DFT results

| formula | system | functional | remark | result |
|---|---|---|---|---|
| amorphous InGaZnO$_{4}$ quenched at 270 K/ps | Ga atom (bonded to 4 O at 1.84 to 1.92 Å), melt-quench model no. 8, without defects | LAK on r2SCAN geometries | such values missed their lab check; a learned potential made the glass; the sign means little, as η is near 1 | NQCC C_Q for Ga-71 -10.5 MHz |
| amorphous SiO2 with 4.1 OH per nm² | band of the rock of CH2 bonded to C and Si (mixed with the rock of CH2 bonded to two C; the lower in wavenumber of 2 such; one mode per cell) at the reacting site after the step O-H* + Si(nPr)(OMe)3 → O-Si(nPr)(OMe)2* + MeOH, 1.5 nm² cell | PBEsol | not checked against measurements; one small patch, and a learned potential made the glass; the product may have lower forms; less sure, as it couples to atoms that were held | out-of-plane IR intensity per cell 19 km/mol |